{"compound": "Zn3Al5", "space_group": "P2/m", "system": "Sn_Zn center (next to 8 Al and 4 Zn), 1 of 12 replaced", "method": "PBEsol", "remark": "doubtful", "substitution energy [eV]": 0.65}
{"compound": "ferroelectric LiTaO3", "system": "N_O center, N doping level: 16.7%", "method": "PBE", "total spin moment ms of the cell [μ_B]": 1, "largest local magnetic moment (spin contribution) [μ_B]": 0.268}